compound & space group & system & theory & remark & result \\
\hline
cobalt silicide CoSi & P2$_{1}$3, cubic & free-standing [100] nanowire (d = 0.43 nm), 6 atoms per unit cell, composition Co$_{3}$Si$_{3}$, T = 300 K, transport along the wire axis & RPBE on rescaled r2SCAN geometries & not checked against measurements; partly reconstructed from the ideal cut; functionals differ widely on its moments & ballistic conductance G$_{b}$ with E$_{F}$ shifted by -0.2 eV 1.62 G₀; ballistic conductance G$_{b}$ with E$_{F}$ shifted by -0.1 eV 1.99 G₀; ballistic conductance G$_{b}$ with E$_{F}$ shifted by +0.1 eV 2.22 G₀; ballistic conductance G$_{b}$ with E$_{F}$ shifted by +0.2 eV 2.77 G₀ \\
Ce-substituted ZrO$_{2}$ (monoclinic, P21/c) with a Ce cation fraction of 6.25% & - & on a (001) polar-phase template at +3% epitaxial strain, in its own energetically favored orientation, one Zr$_{30}$Ce$_{2}$O$_{64}$ quasirandom configuration & DFT-PBEsol & not checked against measurements & pseudocubic lattice parameter, shortest axis 5.130 angstrom; intermediate pseudocubic lattice parameter 5.229 angstrom; longest pseudocubic axis 5.432 angstrom \\
diamond-cubic Ge & - & defect pair of Sn at a substitutional site and the H interstitial, spin-polarized, total moment 0 μB at charge state +1 and 1 μB at charge state 0, not the lowest-energy structure but a metastable one at charge state 0 & DFT-HSE06 & one charge is never the lowest (negative U); the pair isn't bound at some charges; depends on the cell's size; such values missed their lab check & Franck–Condon relaxation energy in charge state +1 after a vertical transition from charge state 0 0.02 eV; mean number of phonons emitted (Huang–Rhys factor) on relaxing in charge state +1 from the charge 0 geometry 1.4; energy of the effective phonon mode at charge +1, 1D configuration coordinate for the +1/0 transition 14 meV; energy of the effective phonon mode at charge 0, 1D configuration coordinate for the +1/0 transition 12 meV; full width at half maximum of the emission band at 0 K for hole capture at charge 0 0.05 eV \\
H-saturated Si(111) (one H bonded to each top Si atom) after 6.9 H per nm² has been adsorbed & - & reaction 1/2 H2(g) → H(surface), 1.15 nm^2 surface supercell & RPBE//r2SCAN+rVV10 & r2SCAN+rVV10 missed its lab check on metals; a rebuilt layer, which a real surface needn't reach & average ΔE of reaction over the coverage range from zero to the present coverage 0.21 eV; ΔE$_{r}$ averaged over the coverage interval starting at 5.2 nm⁻² and ending at this coverage 0.35 eV \\
amorphous In-Ga oxide (In:Ga = 2:1) & - & O atom (bonded to 3 In at 2.02 to 2.14 Å), defect-free, quenched sample 1 & r2SCAN with semicore states & such values missed their lab check; a learned potential made the glass & ¹⁷O quadrupolar coupling constant C_Q 3.33 MHz \\
unsupported 4-cation-layer ZrO$_{2}$ (112) slab cleaved from the tetragonal P42/nmc phase & - & indexed with a = 3.6 Å, b = 3.6 Å, c = 5.2 Å, no adsorbates & PBEsol on r2SCAN+rVV10 geometries & not checked against measurements & parent-crystal ΔE vs. bulk monoclinic (P21/c) 78.7 meV per cation \\
F on O's site in amorphous InGaZnO4 & - & mean over sites, Fermi level at the conduction band minimum, against ½F2 and ½O2 & DFT-r2SCAN & a learned potential made the glass; not checked against measurements; some sites trap no further electrons; some of its traps are shallow in r2SCAN, and may ionise in a larger cell & formation energy in charge state -1 0.87 eV \\
Ir & Fm-3m & Cl trapped at a vacancy & RPBE on rescaled r2SCAN geometries & not checked against measurements; the small cell strains the interstitial, raising its energy & base-10 logarithm of the number of vacancies per host atom needed to bind half of the chlorine atoms at 100 °C -72.3; base-10 logarithm of the number of vacancies per host atom needed to bind half of the chlorine atoms at 400 °C -40.8; base-10 logarithm of the number of vacancies per host atom needed to bind half of the chlorine atoms at 800 °C -26.2 \\
4H-SiC & P6$_{3}$mc, hexagonal & Cu atom occupying a Si lattice site, 2b site, CN = 4 (C), d$_{avg}$ = 1.89 Å & DFT-r2SCAN & - & d$_{min}$(Cu–C), q = -3 2.03 angstrom; off-centre displacement of the Cu atom at charge -3 0.00 angstrom \\
rutile cell of 8 TiO$_{2}$ formula units in which tin replaces 1 of the titanium atoms & - & (110) film coherently strained to MoO$_{2}$, space group Cm, axes of the ideal rutile cell with a ≤ b & DFT-PBEsol & not checked against measurements; the cell is polar, so this may be a frozen ferroelectric's response; undoped rutile TiO2 comes out much too soft; includes local shifts around the defects & ionic polarization calculated from formal charges 7.0 μC/cm2 \\
gas-phase dissociative ionization e⁻ + ZnEt2(NMe3) → ZnEt2 + NMe3⁺ + 2 e⁻ & - & - & r2SCAN-D4//ωB97X-D3(BJ) & not checked against measurements & thermochemical reaction threshold ΔE(0 K) 7.92 eV \\
SrPt$_{2}$Cd$_{4}$ intermetallic & P4$_{2}$/mnm, tetragonal & relaxed using the r2SCAN functional & HSE06 + Boltzmann transport with a constant mean free path & not checked against measurements & orbital magnetoresistance with the field perpendicular to the current (three-axis average, field × mean free path = 100 T nm) 4.5 %; orbital magnetoresistance with the field perpendicular to the current (three-axis average, field × mean free path = 1000 T nm) 77 %; orbital contribution to the longitudinal magnetoresistance at Bλ = 100 T nm, averaged over x, y and z 1.7 %; orbital contribution to the longitudinal magnetoresistance at Bλ = 1000 T nm, averaged over x, y and z 25 % \\
wurtzite GaN with La on 33.3% of the cation sites & - & (0001) film at 0% biaxial strain, one quasi-random Ga32La16N48 cell & DFT-r2SCAN & not checked against measurements & a 3.445 angstrom; unit-cell parameter c 5.532 angstrom \\
CH3 adsorbed on Rh(211) & - & - & optB88-vdW//rev-vdW-DF2 & the same calculation in rev-vdW-DF2 missed its lab check on binding energies & harmonic free energy of adsorption at 10 Pa and 200 °C -1.15 eV; harmonic free energy of adsorption at 10 Pa and 300 °C -0.91 eV; harmonic free energy of adsorption at 10 Pa and 400 °C -0.68 eV \\
reaction of [Co(H$_{2}$O)$_{6}$]³⁺ with NH$_{3}$ in water to yield [Co(NH$_{3}$)(H$_{2}$O)$_{5}$]³⁺ and H$_{2}$O & - & - & PBE0-D3(BJ)/SMD//B3LYP-D4 with no outer waters & the same calculation in ωB97M-V/SMD missed its lab check; the method's mean absolute error on like measurements is 8.8 log units & log10 of the association constant at 25 °C 12.9 \\
α-Al$_{2}$O$_{3}$ & R$\bar{3}$c, rhombohedral & defect pair of a Ge atom occupying an Al lattice site and the H interstitial, charge +1, spin 1/2, about C1 symmetry, nucleus: O with 3 Al at 1.84 to 1.96 Å and 1 Ge at 1.94 Å, 1.94 Å from the atom with the most spin & DFT-HSE06 & this charge is never the stable one & isotropic ¹⁷O HFCC -144 MHz; anisotropic part b of the ¹⁷O hyperfine interaction (A∥ = a$_{iso}$ + 2b) -20.6 MHz; ¹⁷O quadrupole coupling constant 2.94 MHz; electric field gradient asymmetry parameter 0.78; spin-up minus spin-down electron count in the atom's Voronoi cell 0.124 electrons; N$_{s}$↑ − N$_{s}$↓ in the atom's PAW sphere 0.016 electrons \\